Computed values

Crystal	System	Method	Remark	ΔE of the final state (reference: passivated site alone at q = 0 and free H₂O) [eV]
threefold-coordinated Ge atom with one dangling bond and three Ge neighbours, near the interface between Al₂O₃ and Ge(001)	0.7 Å into the Ge from interface 1, the upper (001) face of Ge against Al2O3, total charge 0, reaction: Ge-H + H2O → Ge-OH + H2	r²SCAN+rVV10	one path at one site in one model; an end point may not be fully relaxed; not checked against measurements	0.17